Computed values

According to TPSS, Bi1 Sb1 Se2 Te1 [R3m] (remark: doubtful: it includes the strain energy of another functional's geometry) has an E_f of -0.25 eV atom⁻¹. According to MACE-MPA-0 (machine-learned potential), Ca1 N2 Sr1 Zn1 [Cmcm] has an E_f of -0.66 eV atom⁻¹. At the PBE+D3(BJ) level, S3 Se3 Ti1 Zr2 [R3] shows an E_f of -1.41 eV atom⁻¹. According to r2SCAN+D3(BJ), ordered Hf1.5Ti1.5N2O3 [Amm2] (remark: doubtful: it includes the strain energy of another functional's geometry) has an E_f of -2.77 eV atom⁻¹.